DFT results

Within r2SCAN+rVV10, the band of the C-C stretch of CH3 bonded to C (mixed with the N-C stretch of CH2 bonded to C and N; the lower in wavenumber of 2 such; one mode per cell) at the reacting site after the step O-H* + Hf(NEtMe)4 → O-Hf(NEtMe)3* + HNEtMe on SiO2(101) (α-cristobalite, 4.9 single silanols/nm²) (1.6 nm² surface cell) (remark: the product may have lower forms) is found to have an average interatomic distance in the bonds that stretch of 1.524 angstrom, an axial component of the bond's Cartesian interatomic force constant of 17.6 eV/Å² and a portion of the band attributable to the stated motion of 28 %.